DFT results

| formula | space group | theory | result |
|---|---|---|---|
| cubic Fr$_{2}$TlYbF$_{6}$ | Fm$\bar{3}$m, cubic | r2SCAN | unsigned on-site spin magnetic moment (Yb, w/ SOC) 0.88 μB; net spin magnetic moment including spin–orbit interaction 0.92 μB per formula unit |
| monoclinic RbNaNpCl$_{5}$ | C2/c, monoclinic | r2SCAN+rVV10 | unsigned on-site spin magnetic moment (Np, w/ SOC) 3.55 μB; net spin magnetic moment including spin–orbit interaction 3.88 μB per formula unit |
| monoclinic Y$_{2}$CuSn | P2$_{1}$/m, monoclinic | r2SCAN | unsigned on-site spin magnetic moment (Y, w/ SOC) 0.16 μB; net spin magnetic moment including spin–orbit interaction 0.85 μB per formula unit |
| VPd9Sn2 | P4/mmm | r2SCAN | unsigned on-site spin magnetic moment (V, w/ SOC) 1.69 μB |
| monoclinic Pb$_{2}$Cu$_{2}$Br$_{7}$ | C2/m, monoclinic | r2SCAN+rVV10 | unsigned on-site spin magnetic moment (Cu, w/ SOC) 0.30 μB |
| K2Np3O8(TeO3)2 | P-1 | r2SCAN+U | unsigned on-site spin magnetic moment (Np, w/ SOC) 0.75 μB; net spin magnetic moment including spin–orbit interaction 0.91 μB per formula unit |
| monoclinic K$_{2}$MgNp$_{2}$Se$_{6}$ | C2/m, monoclinic | r2SCAN+rVV10 | unsigned on-site spin magnetic moment (Np, w/ SOC) 2.87 μB |
| RbSr2USe5 | Immm | r2SCAN+rVV10 | unsigned on-site spin magnetic moment (U, w/ SOC) 1.15 μB |